Computed values

* KH (Fm-3m), Cs substituting for K, 1 in 16: r²SCAN cell parameter a 5.709 angstrom, average bond length at the dopant site (6 nearest neighbors) 3.007 angstrom, volume change per atom 2.947 %
* AlAu (Pnma), substitutional gallium impurity at the gold site (GaAu), with 6.25% gallium: r²SCAN (remark: doubtful: the cells may differ in a second way, such as a distortion that only some of them made, so their differences needn't come from the stated change) cell parameter a 6.425 angstrom, b lattice parameter 3.395 angstrom, c lattice constant 6.299 angstrom, average bond length at the dopant site (10 nearest neighbors) 2.830 angstrom, volume change per atom -0.543 %
* chalcopyrite CuBS2, substitutional mercury impurity at the boron site (HgB), 1/10 substitution: r²SCAN cell parameter a 5.026 angstrom, c lattice constant 9.327 angstrom, average bond length at the dopant site (4 nearest neighbors) 2.430 angstrom, volume change per atom 4.764 %
* ordered Sn0.1Ge0.9 (Cm): GGA-PBEsol cell parameter a 7.054 angstrom, b lattice parameter 20.40 angstrom, c lattice constant 4.065 angstrom
* AlCdSbSe (R3m): HSE06 cell parameter a 4.352 angstrom, c lattice constant 21.24 angstrom, crystal density 4.863 g/cm3, avg. NN distance r_NN 2.556 angstrom, minimum nearest-neighbour distance 2.431 angstrom
* Sn3Ge3Si2 (Pm): r²SCAN cell parameter a 7.310 angstrom, b lattice parameter 4.206 angstrom, c lattice constant 14.01 angstrom
* PtTiSTe3 (P3m1): r2SCAN+D3(BJ) cell parameter a 3.846 angstrom, c lattice constant 11.67 angstrom
* LiIrPb2O6 (R3), Mg substituting for Li, 1 in 4: r²SCAN cell parameter a 5.601 angstrom, c lattice constant 13.80 angstrom, average bond length at the dopant site (3 nearest neighbors) 2.085 angstrom, volume change per atom -0.562 %
* InAgAu (I4mm), substitutional magnesium impurity at the indium site (MgIn), with 20% magnesium: GGA-PBEsol cell parameter a 3.513 angstrom, c lattice constant 8.847 angstrom, volume change per atom -1.629 %
* Fe11Si5 (Pm-3m), Ni substituting for Fe (next to 3 Fe and 5 Si), 1 in 22: GGA-PBEsol cell parameter a 5.511 angstrom, average bond length at the dopant site (8 nearest neighbors) 2.412 angstrom, volume change per atom 0.469 %
* ordered Mg2PdGa0.5Al0.5 (P-6m2), substitutional gold impurity at the palladium site (AuPd) (next to 3 Al and 8 Mg), 1/8 substitution: r²SCAN cell parameter a 4.395 angstrom, c lattice constant 8.631 angstrom, average bond length at the dopant site (11 nearest neighbors) 2.834 angstrom, volume change per atom 0.363 %
* ordered Mg0.25Cd0.5Hg0.25Te (Pm), substitutional copper impurity at the magnesium site (CuMg), 1/4 substitution: r²SCAN cell parameter a 7.943 angstrom, b lattice parameter 4.598 angstrom, c lattice constant 7.953 angstrom, average bond length at the dopant site (4 nearest neighbors) 2.597 angstrom, volume change per atom -1.950 %
* D03 Fe3Si, substitutional zirconium impurity at the iron site (ZrFe) (next to 4 Fe and 4 Si), 1/24 substitution: r²SCAN cell parameter a 5.707 angstrom, average bond length at the dopant site (8 nearest neighbors) 2.633 angstrom, volume change per atom 4.647 %
* MgCu2SiS2Se2 (Fmm2), Sb substituting for Si, 1 in 4: r²SCAN cell parameter a 7.877 angstrom, b lattice parameter 7.863 angstrom, c lattice constant 10.77 angstrom, average bond length at the dopant site (4 nearest neighbors) 2.585 angstrom, volume change per atom 3.359 %
* Fe3TiC (Pm-3m), substitutional hafnium impurity at the titanium site (HfTi), 1/8 substitution: r²SCAN cell parameter a 3.724 angstrom, average bond length at the dopant site (12 nearest neighbors) 2.674 angstrom, volume change per atom 0.805 %
* A15 PdV3, substitutional rhodium impurity at the palladium site (Rh_Pd), 1/8 substitution: r²SCAN cell parameter a 4.776 angstrom, average bond length at the dopant site (12 nearest neighbors) 2.650 angstrom, volume change per atom -0.281 %
* PtRhGe (F-43m), substitutional cobalt impurity at the rhodium site (CoRh), 1/8 substitution: r²SCAN cell parameter a 5.737 angstrom, average bond length at the dopant site (4 nearest neighbors) 2.457 angstrom, volume change per atom -0.837 %
* rock-salt ScS (Fm-3m), F substituting for S, 1 in 16: r²SCAN cell parameter a 5.208 angstrom, volume change per atom -0.114 %
* rock-salt InP (Fm-3m), Zr substituting for In, 1 in 16: r²SCAN cell parameter a 5.494 angstrom, average bond length at the dopant site (6 nearest neighbors) 2.700 angstrom, volume change per atom 0.017 %
* MgCo2P2 (I4/mmm): r²SCAN cell parameter a 3.725 angstrom, c lattice constant 9.023 angstrom
* In2RhMg6 (P31m), substitutional gallium impurity at the indium site (GaIn), 1/12 substitution: r²SCAN cell parameter a 8.094 angstrom, c lattice constant 3.256 angstrom, average bond length at the dopant site (11 nearest neighbors) 3.039 angstrom, volume change per atom -0.815 %
* LaScP (I4/mmm), Mg substituting for Sc, 1 in 10: r²SCAN cell parameter a 4.244 angstrom, c lattice constant 15.72 angstrom, average bond length at the dopant site (8 nearest neighbors) 2.926 angstrom, volume change per atom -0.333 %
* Al4CuRh3La2 (P-4m2), substitutional manganese impurity at the copper site (MnCu), 1/4 substitution: r²SCAN cell parameter a 4.267 angstrom, c lattice constant 10.39 angstrom, average bond length at the dopant site (4 nearest neighbors) 2.568 angstrom, volume change per atom 0.354 %
* Al4Ga3AuBa2 (P-4m2): r²SCAN cell parameter a 4.543 angstrom, c lattice constant 11.00 angstrom
* Ga2Zn3Si3N8 (Cmm2): r²SCAN cell parameter a 6.190 angstrom, b lattice parameter 6.208 angstrom, c lattice constant 8.931 angstrom
* Al2Ru (I4/mmm): r²SCAN cell parameter a 3.123 angstrom, c lattice constant 8.433 angstrom, crystal density 6.261 g/cm3, avg. NN distance r_NN 2.584 angstrom, minimum nearest-neighbour distance 2.584 angstrom [experiment: Al2Ru (Fddd): density = 6.206 g/cm³ (X-ray)]
* MoTaN (P4/nmm), substitutional antimony impurity at the tantalum site (SbTa), 1/8 substitution: r²SCAN cell parameter a 3.116 angstrom, c lattice constant 7.838 angstrom, average bond length at the dopant site (5 nearest neighbors) 2.524 angstrom, volume change per atom 2.848 %
* ordered ZnS0.5Se0.5 (Pm), substitutional fluorine impurity at the sulfur site (FS) (site 3 of 3), 1/6 substitution: r²SCAN cell parameter a 6.732 angstrom, b lattice parameter 3.908 angstrom, c lattice constant 9.524 angstrom, average bond length at the dopant site (4 nearest neighbors) 2.272 angstrom, volume change per atom -1.010 %
* MnGa (R-3m), Si substituting for Ga (site 1 of 3), 1 in 13: r²SCAN cell parameter a 12.59 angstrom, c lattice constant 7.905 angstrom, average bond length at the dopant site (12 nearest neighbors) 2.573 angstrom, volume change per atom -2.255 %
* AlZn3Sc2 (P6_3/mmc): r²SCAN cell parameter a 5.266 angstrom, c lattice constant 8.409 angstrom
* RbLiZnO2 (C2/m): HSE06 cell parameter a 10.87 angstrom, b lattice parameter 3.389 angstrom, c lattice constant 8.455 angstrom, crystal density 4.569 g/cm3, avg. NN distance r_NN 2.150 angstrom, cell angle beta (conventional cell) 117.7 °
* RhTe6Cl3 (R-3c), substitutional sulfur impurity at the chlorine site (SCl), 1/12 substitution: r2SCAN+D3(BJ) cell parameter a 14.35 angstrom, c lattice constant 9.746 angstrom, average bond length at the dopant site (2 nearest neighbors) 2.504 angstrom, volume change per atom -0.588 %